According to r²SCAN on HSE06 geometries, the hydrogen-hydrogen pair (H_i–H_i) in theta-Al2O3 (charge +1, spin 1/2, about C1 symmetry, nucleus: Al with 6 O at 1.85 to 2.01 Å, 3.99 Å from the atom with the most spin) (remark: this charge is never the stable one; the isotropic part lacks core polarization) has a ²⁷Al Fermi contact coupling A_iso of 19.0 MHz and a ²⁷Al dipolar hyperfine coupling b (A_∥ = a_iso + 2b) of 1.41 MHz.
At the PBEsol on HSE06 geometries level, tungsten at the aluminum position in wurtzite AlN (space group P63mc) (charge 0, spin 3/2, about Cs symmetry, nucleus: Al with 4 N at 1.87 to 1.90 Å, 3.18 Å from the atom with the most spin, mean of 2 alike) (remark: the ground state is unsure; the isotropic part lacks core polarization) shows a ²⁷Al Fermi contact coupling A_iso of 14.8 MHz and a ²⁷Al dipolar hyperfine coupling b (A_∥ = a_iso + 2b) of 0.91 MHz.